Q: What does r2SCAN meta-GGA give for Rb8SeSTe2 (P2/m)?
A: The average nearest-neighbor distance around Se (CN = 8) is 3.525 angstrom and the average nearest-neighbor distance around S (CN = 8) is 3.460 angstrom.